Calculated properties

Crystal & Space group & Case & Functional & Remark & Result \\
\hline
amorphous SiO2 with 4.1 OH per nm² & - & band of the N-C stretch of CH2 bonded to C and N (mixed with the N-C stretch of CH3 bonded to N; the highest in wavenumber of 3 such; one mode per cell) at the reacting site before the step O-H* + O-Hf(NEtMe)3* → (O)2Hf(NEtMe)2* + HNEtMe (earlier: Hf(NEtMe)4 binds at O-H and loses NEtMe as HNEtMe), 1.5 nm² cell & rev-vdW-DF2 & such values missed their lab check in r2SCAN+rVV10; one small patch, and a learned potential made the glass & harmonic wavenumber 1143 cm-1 \\
GaN(10$\bar{1}$0) fully covered with Ga–NH$_{2}$ and N–H groups (one adsorbate per top-layer Ga or N) & - & band of the rock of CH3 bonded to Si (the highest in wavenumber of 3 such; 3 modes per cell) at the reacting site after the step N-H* + SiMe3(NMe2) → N-SiMe3* + HNMe2, computational cell 1.0 nm² in area & GGA-PBEsol & another conformer than in r2SCAN+rVV10; the product may have lower forms & harmonic wavenumber (intensity-weighted mean) 815 cm-1 \\
hydroxylated monoclinic HfO$_{2}$($\bar{1}$11) slab carrying 2.3 bridging and 2.3 terminal OH groups per square nanometer & - & band of the antisymmetric Hf-O stretch of O bonded to three Hf and W (mixed with the Hf-F stretch of F bonded to Hf and W; one mode per cell) at the reacting site after the step O-H* + WF6 → O-WF5* + HF, computational cell 1.3 nm² in area & r2SCAN+rVV10 & such values missed their lab check in r2SCAN+rVV10; other bonds also changed, which the equation doesn't show; the product may have lower forms & harmonic wavenumber 571 cm-1; harmonic wavenumber with D in place of H 571 cm-1 \\
Al$_{2}$O$_{3}$(0001) (α phase, bare surface) & - & band of the C-H stretch of CH3 bonded to N (the higher in wavenumber of 2 such; 2 modes per cell) at the reacting site after the step SiMe2(NMe2)2 → SiMe2(NMe2)* + NMe2*, computational cell 1.4 nm² in area & r2SCAN+rVV10 & such values missed their lab check in r2SCAN+rVV10; other bonds also changed, which the equation doesn't show; the product may have lower forms & harmonic wavenumber (intensity-weighted mean) 3049 cm-1; anharmonic wavenumber (Morse estimate) 2920 cm-1; harmonic wavenumber with D in place of H 2252 cm-1 \\
Si(100)-(2×1), with one H on each dimer atom & - & band of the bend of CH bonded to two C (mixed with the C-C stretch of CH bonded to two C; the highest in wavenumber of 7 such; one mode per cell) at the reacting site after the step Si-H* + CoCp2 → Si-C5H5* + CoH(C5H5), 1.2 nm² cell & r2SCAN+rVV10 & the product may have lower forms & harmonic wavenumber 1407 cm-1; harmonic wavenumber with D in place of H 1280 cm-1 \\
InGaZnO$_{4}$ (amorphous, surface OH: 6.9 nm⁻²) & - & band of the O-H stretch of hydrogen-bonded OH bonded to Ga and In (one mode per cell) at the reacting site after the step O-H* + AlMe3 → O-AlMe2* + CH4, computational cell 1.2 nm² in area & GGA-PBEsol & such values missed their lab check in r2SCAN+rVV10; one small patch, and a learned potential made the glass; the product may have lower forms & harmonic wavenumber 3235 cm-1 \\
cubic Y$_{2}$O$_{3}$ & Ia$\bar{3}$ & $\mathrm{Si_{Y}}$-$\mathrm{Al_{Y}}$, charge +1, C1 symmetry, local vibrational mode: the 3rd highest of 5, mainly a stretch of O-Si & HSE06 at r2SCAN's lattice & its lab check passed, but had no case like this & harmonic wavenumber 774 cm-1 \\
bare molybdenum (110) substrate & - & band of the C-H stretch of CH3 bonded to C (the higher in wavenumber of 2 such; 2 modes per cell) at the reacting site after the step SiH3(NiPr2) → SiH3* + NiPr2*, computational cell 1.1 nm² in area & GGA-PBEsol & such values missed their lab check in r2SCAN+rVV10; the product may have lower forms & harmonic wavenumber (intensity-weighted mean) 2988 cm-1 \\
bare rhodium (111) substrate & - & band of the up-and-down vibration of H bonded to three Rh (one mode per cell) at the reacting site after the step H2O → OH* + H* (H2O dissociates at a bond to H), computational cell 1.0 nm² in area & GGA-PBEsol & such values missed their lab check in r2SCAN+rVV10; the product may have lower forms & harmonic wavenumber 1138 cm-1 \\
AlN(10-10), with one NH2 on each top Al and one H on each top N & - & band of the Al-N stretch of NH2 bonded to Al (2 modes per cell) at the reacting site after the step N-H* + Hf(NMe2)4 → N-Hf(NMe2)3* + HNMe2, 0.9 nm² cell & r2SCAN+rVV10 & noisy force constants; the product may have lower forms & harmonic wavenumber (intensity-weighted mean) 740 cm-1; harmonic wavenumber with D in place of H 717 cm-1 \\
bixbyite In2O3 & Ia-3 & Si on In's site next to interstitial O, charge +1, C1 symmetry, further mode above the host's phonon bands: the only one, largest on an O with 3 In as neighbours & r²SCAN & - & harmonic wavenumber 651 cm-1 \\
bare hexagonal-structure La$_{2}$O$_{3}$(0001) slab & - & band of the antisymmetric La-O stretch of O bonded to three La and Mo (mixed with the La-O stretch of O bonded to La and Mo; 2 modes per cell) at the reacting site after the step MoO2Cl2 → MoO2Cl* + Cl*, computational cell 1.2 nm² in area & r2SCAN+rVV10 & such values missed their lab check in r2SCAN+rVV10; the product may have lower forms; less sure, as it couples to atoms that were held & harmonic wavenumber (intensity-weighted mean) 490 cm-1 \\